FeU2S5 [C2/c] by r2SCAN meta-GGA → magnitude of the Fe spin magnetic moment with spin-orbit coupling 3.40 Bohr magnetons, magnitude of the U spin magnetic moment with spin-orbit coupling 1.82 Bohr magnetons
Ba2CuSn2F14 [C2/c] by r²SCAN+U → magnitude of the Cu spin magnetic moment with spin-orbit coupling 0.77 Bohr magnetons, total spin magnetic moment with spin-orbit coupling 1.00 μB per formula unit
MnWP [Pnma] by r2SCAN meta-GGA → magnitude of the W spin magnetic moment with spin-orbit coupling 0.26 Bohr magnetons, magnitude of the Mn spin magnetic moment with spin-orbit coupling 2.10 Bohr magnetons
NpBiN [P4/nmm] by r2SCAN meta-GGA → magnitude of the Np spin magnetic moment with spin-orbit coupling 2.67 Bohr magnetons, magnitude of the N spin magnetic moment with spin-orbit coupling 0.19 Bohr magnetons, total spin magnetic moment with spin-orbit coupling 3.14 μB per formula unit
Cu3CrTe3S [R3m] by r2SCAN meta-GGA → magnitude of the Cr spin magnetic moment with spin-orbit coupling 2.22 Bohr magnetons
WK$_{3}$S$_{4}$ [Pnma] by r²SCAN+rVV10 → magnitude of the W spin magnetic moment with spin-orbit coupling 0.42 Bohr magnetons
FeNi15Sb4 [P4/mmm] by r2SCAN meta-GGA → magnitude of the Fe spin magnetic moment with spin-orbit coupling 3.24 Bohr magnetons, total spin magnetic moment with spin-orbit coupling 6.10 μB per formula unit
Pd$_{6}$TaTi [P4/mmm] by r2SCAN meta-GGA → magnitude of the Ti spin magnetic moment with spin-orbit coupling 0.73 Bohr magnetons
Ac$_{3}$CeRb$_{4}$O$_{8}$ [R-3m] by r²SCAN+U → magnitude of the Ce spin magnetic moment with spin-orbit coupling 0.93 Bohr magnetons, total spin magnetic moment with spin-orbit coupling 0.99 μB per formula unit
Sc$_{2}$MnRb$_{2}$Te$_{6}$ [C2/m] by r²SCAN+rVV10 → magnitude of the Mn spin magnetic moment with spin-orbit coupling 3.74 Bohr magnetons, total spin magnetic moment with spin-orbit coupling 3.16 μB per formula unit
Ga$_{2}$Pt$_{8}$Mn [C2/m] by r2SCAN meta-GGA → magnitude of the Mn spin magnetic moment with spin-orbit coupling 4.03 Bohr magnetons
AuFeSb$_{6}$ [C2/m] by r²SCAN+rVV10 → magnitude of the Fe spin magnetic moment with spin-orbit coupling 0.74 Bohr magnetons, total spin magnetic moment with spin-orbit coupling 0.71 μB per formula unit
CoPtO4 [Fdd2] by r²SCAN+U → magnitude of the Pt spin magnetic moment with spin-orbit coupling 0.24 Bohr magnetons, magnitude of the O spin magnetic moment with spin-orbit coupling 0.12 Bohr magnetons, total spin magnetic moment with spin-orbit coupling 0.91 μB per formula unit
MnW$_{2}$Ti [F-43m] by r2SCAN meta-GGA → magnitude of the Mn spin magnetic moment with spin-orbit coupling 2.60 Bohr magnetons
FeTlCs$_{2}$F$_{6}$ [Fm-3m] by r²SCAN+U → magnitude of the Fe spin magnetic moment with spin-orbit coupling 4.08 Bohr magnetons
NpLi$_{2}$Rb$_{2}$Se$_{4}$ [C2/m] by r²SCAN+rVV10 → magnitude of the Np spin magnetic moment with spin-orbit coupling 2.88 Bohr magnetons
Y$_{6}$CmO$_{12}$ [R-3] by r2SCAN meta-GGA → absolute local spin moment on curium including SOC 4.29 Bohr magnetons, total spin magnetic moment with spin-orbit coupling 3.88 μB per formula unit
CrNpO4(OH)2 [P-1] by r²SCAN+U → magnitude of the Cr spin magnetic moment with spin-orbit coupling 2.35 Bohr magnetons, magnitude of the Np spin magnetic moment with spin-orbit coupling 0.25 Bohr magnetons, total spin magnetic moment with spin-orbit coupling 2.98 μB per formula unit
Y5Fe2Bi [I4/mcm] by r2SCAN meta-GGA → magnitude of the Fe spin magnetic moment with spin-orbit coupling 2.63 Bohr magnetons
FeMnBiSrO$_{6}$ [R3] by r²SCAN+U → magnitude of the Mn spin magnetic moment with spin-orbit coupling 2.77 Bohr magnetons, magnitude of the Fe spin magnetic moment with spin-orbit coupling 3.92 Bohr magnetons, total spin magnetic moment with spin-orbit coupling 7.99 μB per formula unit
Mo$_{2}$PuKO$_{8}$ [P-3m1] by r2SCAN meta-GGA → magnitude of the Pu spin magnetic moment with spin-orbit coupling 4.17 Bohr magnetons, total spin magnetic moment with spin-orbit coupling 4.87 μB per formula unit
MnRuIrGe [F-43m] by r2SCAN meta-GGA → magnitude of the Mn spin magnetic moment with spin-orbit coupling 3.66 Bohr magnetons
CeTeCl [Pnma] by r²SCAN+rVV10 → magnitude of the Ce spin magnetic moment with spin-orbit coupling 1.00 Bohr magnetons
CoYSb [Pnma] by r2SCAN meta-GGA → magnitude of the Co spin magnetic moment with spin-orbit coupling 1.32 Bohr magnetons, total spin magnetic moment with spin-orbit coupling 0.99 μB per formula unit
InTiHf$_{2}$C [P4/mmm] by r2SCAN meta-GGA → magnitude of the Ti spin magnetic moment with spin-orbit coupling 0.39 Bohr magnetons
Li4Ni3Cr3Te2O16 [Cm] by r²SCAN+U → magnitude of the Ni spin magnetic moment with spin-orbit coupling 1.58 Bohr magnetons, total spin magnetic moment with spin-orbit coupling 1.44 μB per formula unit
Ce2SnO2 [I4/mmm] by r2SCAN meta-GGA → magnitude of the Ce spin magnetic moment with spin-orbit coupling 0.71 Bohr magnetons
Co$_{2}$TlSbCl$_{8}$ [C2/m] by r²SCAN+U+rVV10 → magnitude of the Co spin magnetic moment with spin-orbit coupling 2.56 Bohr magnetons
SnMnSr$_{2}$O$_{6}$ [Fm-3m] by r²SCAN+U → magnitude of the Mn spin magnetic moment with spin-orbit coupling 2.57 Bohr magnetons
CrTl$_{3}$Rb$_{3}$Br$_{8}$ [C2/m] by r²SCAN+U+rVV10 → magnitude of the Cr spin magnetic moment with spin-orbit coupling 3.62 Bohr magnetons, total spin magnetic moment with spin-orbit coupling 4.00 μB per formula unit
Ba2LaCo2TaO8 [P2/m] by r²SCAN+U → magnitude of the Co spin magnetic moment with spin-orbit coupling 2.46 Bohr magnetons
CrI$_{2}$·2H$_{2}$O [C2/m] by r²SCAN+U+rVV10 → magnitude of the Cr spin magnetic moment with spin-orbit coupling 3.12 Bohr magnetons, total spin magnetic moment with spin-orbit coupling 4.00 μB per formula unit